Computed values

AgZr in P4/nmm, on the lattice of TiAg | r²SCAN+SOC (remark: doubtful) | density of states within about 0.2 eV of the Fermi level: 0.529 states/eV per atom | mean Fermi velocity: 4.267 10⁵ m/s
L12 Pd₃Ti | GGA-PBEsol (remark: doubtful) | density of states within about 0.2 eV of the Fermi level: 0.326 states/eV per atom
CuIn₂ in C2/m | GGA-PBE | density of states within about 0.2 eV of the Fermi level: 0.341 states/eV per atom | mean Fermi velocity: 10.76 10⁵ m/s
HfVNiSi2 in I-4m2 | GGA-PBE | density of states within about 0.2 eV of the Fermi level: 0.915 states/eV per atom
Fe in Fm3̄m | GGA-PBE (remark: doubtful) | density of states within about 0.2 eV of the Fermi level: 1.695 states/eV per atom | mean Fermi velocity: 3.601 10⁵ m/s | shear modulus (Hill average): 138.8 GPa | Young's modulus (Hill average): 360.2 GPa | elastic constant C11: 403.4 GPa | elastic constant C12: 243.9 GPa [observed: Fe (Im-3m): Young's modulus 206 GPa (commercially pure); Fe (α, bcc, Im-3m): shear modulus 84 GPa]
Ba2FeNbO6 in P4/mmm | GGA-PBEsol | density of states within about 0.2 eV of the Fermi level: 0.255 states/eV per atom | spin polarisation near the Fermi level: -43.55 % | largest spin moment on one atom: 3.302 μB | shear modulus (Hill average): 89.99 GPa | Young's modulus (Hill average): 222.8 GPa | elastic constant C11: 308.7 GPa
As₂Cl₂VW in P6̄m2 | LDA (VWN) | density of states within about 0.2 eV of the Fermi level: 0.618 states/eV per atom
Co₂PtRuSi₄ in R3̄m | BLYP | density of states within about 0.2 eV of the Fermi level: 0.469 states/eV per atom
ordered Rb₀.₅Li₀.₅Au in P4/mmm, at 2 GPa | GGA-PBEsol | density of states within about 0.2 eV of the Fermi level: 0.218 states/eV per atom
L10 NiFe in P4/mmm | r²SCAN | density of states within about 0.2 eV of the Fermi level: 0.569 states/eV per atom | mean Fermi velocity: 5.226 10⁵ m/s | spin polarisation near the Fermi level: -50.93 % | largest spin moment on one atom: 2.844 μB [observed: Fe0.5Ni0.5 (alloy, Fm-3m): ordered moment 2.6 μB (for Fe, neutron diffraction and magnetometry)]
MoSnTe₄ in P6̄m2 | LDA (VWN) | density of states within about 0.2 eV of the Fermi level: 0.397 states/eV per atom
fcc Ru | DFT-LDA | density of states within about 0.2 eV of the Fermi level: 1.022 states/eV per atom | mean Fermi velocity: 7.123 10⁵ m/s | shear modulus (Hill average): 203.2 GPa | Young's modulus (Hill average): 514.1 GPa | elastic constant C11: 542.1 GPa | elastic constant C12: 276.3 GPa [observed: Ru (P63/mmc): shear modulus 172 GPa, Young's modulus 431.49 GPa (polycrystal, 298 K)]
W2ZnAl in P4/mmm | GGA-PBE | density of states within about 0.2 eV of the Fermi level: 0.654 states/eV per atom | mean Fermi velocity: 5.403 10⁵ m/s
Sr2RuSnO6 in I4/m, +4.5% uniaxial strain along [110], other dimensions held | GGA-PBEsol | density of states within about 0.2 eV of the Fermi level: 0.431 states/eV per atom | spin polarisation near the Fermi level: -99.07 % | largest spin moment on one atom: 1.393 μB | energy relative to the unstrained cell: 18.12 meV/atom | uniaxial stress, positive in tension: 10.04 GPa
As₂B₃GaN₂ in P3m1 | r²SCAN+rVV10 | density of states within about 0.2 eV of the Fermi level: 0.129 states/eV per atom
ordered Si₀.₅Sn₀.₅ in Cm, -0.75% biaxial strain in the (001) plane | DFT-LDA | density of states within about 0.2 eV of the Fermi level: 0.061 states/eV per atom